Computed values

When the zirconium cobalt silicide ZrCoSi (P6_3mc) is calculated with TASK, the density of electronic states g(E) within roughly 0.2 eV on either side of the Fermi level is 0.690 states/eV per atom.
When the vanadium nickel telluride VNi2Te6 (C2/m) is calculated with rVV10, the density of electronic states g(E) within roughly 0.2 eV on either side of the Fermi level is 0.571 states/eV per atom, the spin polarization ratio near the Fermi energy is 27.04 % and the max. atomic spin moment ms is 1.677 Bohr magnetons.
When the titanium vanadium selenide Ti2VSe6 (C2/m) is calculated with TASK, the density of electronic states g(E) within roughly 0.2 eV on either side of the Fermi level is 0.376 states/eV per atom, the spin polarization ratio near the Fermi energy is 72.86 % and the max. atomic spin moment ms is 1.634 Bohr magnetons.
We ran GGA-PBEsol on the Al-Ni-Ag compound Al4Ni3Ag (P-4m2) (+0.8% uniaxial strain along [001]) and found that its density of electronic states g(E) within roughly 0.2 eV on either side of the Fermi level is 0.334 states/eV per atom, its energy relative to the unstrained structure is 0.377 meV/atom and its σ (uniaxial, tension positive) is 1.260 GPa.
When Sc4Ir3 (R-3m) (-0.5% uniaxial strain along [11-20]) is calculated with HSE, the density of electronic states g(E) within roughly 0.2 eV on either side of the Fermi level is 0.540 states/eV per atom, the energy relative to the unstrained structure is 0.157 meV/atom and the σ (uniaxial, tension positive) is -0.603 GPa.
We ran LAK on the molybdenum nitride MoN (Pnma) (-2.4% uniaxial strain along [001]) and found that its density of electronic states g(E) within roughly 0.2 eV on either side of the Fermi level is 0.359 states/eV per atom.
When the zirconium molybdenum nitride Zr4MoN4 (I4/m) (-1.5% biaxial strain in the (001) plane) is calculated with GGA-PBEsol, the density of electronic states g(E) within roughly 0.2 eV on either side of the Fermi level is 0.207 states/eV per atom, the energy relative to the unstrained structure is 11.75 meV/atom and the average in-plane stress (tensile positive) is -10.23 GPa.
We ran GGA-PBEsol on Mo2IrAg2Pt3 (Pmm2) (-1% uniaxial strain along [001]) and found that its density of electronic states g(E) within roughly 0.2 eV on either side of the Fermi level is 0.916 states/eV per atom, its energy relative to the unstrained structure is 1.194 meV/atom and its σ (uniaxial, tension positive) is -2.630 GPa.
We ran LDA on the Co-Ni-Pd compound CoNiPd2 (P-6m2) and found that its density of electronic states g(E) within roughly 0.2 eV on either side of the Fermi level is 1.463 states/eV per atom, its spin polarization ratio near the Fermi energy is -78.53 % and its max. atomic spin moment ms is 1.877 Bohr magnetons.
When Au4Ag2Sn3 (C2/m) is calculated with HSE, the density of electronic states g(E) within roughly 0.2 eV on either side of the Fermi level is 0.259 states/eV per atom.
We ran r²SCAN on LaIrGaSi (Cmcm) and found that its density of electronic states g(E) within roughly 0.2 eV on either side of the Fermi level is 0.612 states/eV per atom, its Voigt–Reuss–Hill shear modulus is 35.75 GPa, its VRH Young's modulus is 97.06 GPa, its isotropic Poisson ratio (VRH) is 0.357, its polycrystalline P-wave velocity is 4.281 km/s and its transverse sound velocity vt of the polycrystalline aggregate is 2.017 km/s.
When ordered Sr0.25Ca0.75Ag (P3m1) (on the lattice of SrCa3Cu4) is calculated with r²SCAN, the density of electronic states g(E) within roughly 0.2 eV on either side of the Fermi level is 0.585 states/eV per atom, the C11 is 45.02 GPa, the C12 is 46.76 GPa, the C13 is 46.85 GPa, the C33 is 41.46 GPa and the C44 is 13.18 GPa.
When CrCo3 (I4/mmm) is calculated with PBEsol+SOC (remark: doubtful), the density of electronic states g(E) within roughly 0.2 eV on either side of the Fermi level is 1.248 states/eV per atom, the max. atomic spin moment ms is 0.957 Bohr magnetons and the largest magnitude of the atomic orbital moment μL is 0.040 Bohr magnetons.
When MgLa2CrO6 (R-3) is calculated with GGA-PBEsol, the density of electronic states g(E) within roughly 0.2 eV on either side of the Fermi level is 0.522 states/eV per atom, the spin polarization ratio near the Fermi energy is 100 % and the max. atomic spin moment ms is 1.862 Bohr magnetons.
When the Au-Ag-In compound Au3AgIn5 (I-4m2) is calculated with GGA-PBEsol, the density of electronic states g(E) within roughly 0.2 eV on either side of the Fermi level is 0.334 states/eV per atom.
When the Ir-Bi compound IrBi2 (C2/m) is calculated with rev-vdW-DF2, the density of electronic states g(E) within roughly 0.2 eV on either side of the Fermi level is 0.545 states/eV per atom.
When cubic NbSrO3 (-1% biaxial strain in the (001) plane) is calculated with optB88-vdW, the density of electronic states g(E) within roughly 0.2 eV on either side of the Fermi level is 0.241 states/eV per atom.
We ran vdW-DF-cx on the V-Rh-Au compound VRhAu (I4mm) (on the lattice of NbRhAu) and found that its density of electronic states g(E) within roughly 0.2 eV on either side of the Fermi level is 0.889 states/eV per atom, its average electron speed at the Fermi level is 2.319 10⁵ m/s, its spin polarization ratio near the Fermi energy is 8.58 % and its max. atomic spin moment ms is 0.336 Bohr magnetons.
We ran GGA-PBEsol on zinc-blende MnTe and found that its density of electronic states g(E) within roughly 0.2 eV on either side of the Fermi level is 0.616 states/eV per atom, its average electron speed at the Fermi level is 2.023 10⁵ m/s, its spin polarization ratio near the Fermi energy is -57.47 %, its max. atomic spin moment ms is 4.257 Bohr magnetons, its magnetocrystalline anisotropy energy (positive for an easy axis) is 0.000 meV/atom and its K_MCA (> 0 for an easy axis) is 0.000 MJ/m³. In the lab, MnTe (NiAs type, P63/mmc) shows an ordered moment of 5 μB (for Mn).
We ran BLYP on the tantalum manganese phosphide TaMn2P2 (I4/mmm) (on the lattice of ZrMn2P2) and found that its density of electronic states g(E) within roughly 0.2 eV on either side of the Fermi level is 1.061 states/eV per atom.
We ran r2SCAN-L on Hf3Pd2Al3 (P-62m) (-3% uniaxial strain along [1-100]) and found that its density of electronic states g(E) within roughly 0.2 eV on either side of the Fermi level is 0.548 states/eV per atom, its energy relative to the unstrained structure is 4.633 meV/atom and its σ (uniaxial, tension positive) is -2.794 GPa.
When La4AgAuGe4 (Cm) (on the lattice of La4AgAuSi4) is calculated with GGA-PBEsol, the density of electronic states g(E) within roughly 0.2 eV on either side of the Fermi level is 0.708 states/eV per atom.
When the Nb-Cu-Al compound Nb2Cu5Al (Pmmm) (on the lattice of Nb2Ru5Al) is calculated with GGA-PBEsol, the density of electronic states g(E) within roughly 0.2 eV on either side of the Fermi level is 1.271 states/eV per atom.
We ran GGA-PBEsol on the cobalt germanide Co3Ge (Cmcm) (spins alternating (001) planes) and found that its density of electronic states g(E) within roughly 0.2 eV on either side of the Fermi level is 2.073 states/eV per atom, its max. atomic spin moment ms is 0.320 Bohr magnetons and its E − E(FM start) is 103.5 meV per Co atom.